ZrTi₃Si₂ (space group Fmm2, orthorhombic) was studied in r²SCAN, where its formation energy equals -0.7 eV per atom.

NaCa₃IrO₆ (space group R3̄c, rhombohedral) was studied in r²SCAN, where its formation energy equals -2.3 eV per atom.

Within r²SCAN, Tl2OsO5 (space group Pnma) is found to have a formation energy of -1.0 eV per atom.

HgIn₂Te₂ (space group P2₁/m, monoclinic) was studied in r²SCAN+rVV10, where its formation energy equals -0.3 eV per atom.

Within r²SCAN, BaZr₆Sn (space group Cmcm, orthorhombic) is found to have a formation energy of -0.2 eV per atom.

Hg₃Zn₂Be₅Te₁₀ (space group I4̄2d, tetragonal) was studied in r²SCAN, where its formation energy equals -0.4 eV per atom.

Within r²SCAN, LuIrIn (space group P-62m) is found to have a formation energy of -0.8 eV per atom.

CaY15In15SiO48 (space group P1) was studied in HSE, where its formation energy equals -2.6 eV per atom.

LiAlNb₂Se₄Cl₃ (space group R3, rhombohedral) was studied in optB86b-vdW, where its formation energy equals -1.3 eV per atom.

Within r²SCAN, TaWSi₄ (space group P6₄22, hexagonal) is found to have a formation energy of -0.3 eV per atom.

Within r²SCAN, Hg₅CdZn₂S₈ (space group P4̄2m, tetragonal) is found to have a formation energy of -0.5 eV per atom.

Within r²SCAN+rVV10, Bi₃Se₃S (space group P2₁/m, monoclinic) is found to have a formation energy of -0.3 eV per atom.